Computed values

HSE06 + one-dimensional multiphonon theory run on monoclinic HfO2, As_{O}, at the O site with 4 Hf neighbors (average distance 2.20 Å), spin moment 0 μB in the +5 charge state and 1 μB in the +4 charge state, with the +5 charge state in a metastable structure (remark: it has rearranged away from the named sites; one charge is never the lowest (negative U); an unsure charge correction; the host also self-traps holes; the repulsion is overstated; such values missed their lab check badly, and real capture can be far faster) finished: direct multiphonon capture cross-section at 300 K (hole capture at charge +4) = 1.4e-23 cm², direct multiphonon capture cross-section at 450 K (hole capture at charge +4) = 2.4e-22 cm², direct multiphonon capture coefficient at 300 K (hole capture at charge +4) = 9.5e-17 cm³/s, activation energy of the capture cross-section near 300 K (hole capture at charge +4) = 0.20 eV